DFT results

crystal, system, functional, remark, quadrupole coupling C_Q of ¹⁷O [MHz]
amorphous InGaZnO4 (a-InGaZnO4), "O atom (bonded to 2 In and 1 Ga; 2.86 Å from the defect) at an O vacancy holding one H (charge -1; as H on metal; the missing O was bonded to 2 Ga and 1 Zn; nearest metals In at 2.0 Å, In at 2.1 Å, In at 2.4 Å, Ga at 2.8 Å and Ga at 3.5 Å)", LAK on r²SCAN geometries, "such values missed their lab check; a learned potential made the glass; it may ionize in a larger cell; metals trap two of the electrons, and in HSE06 such forms are almost never as stable as charge +1", -4.40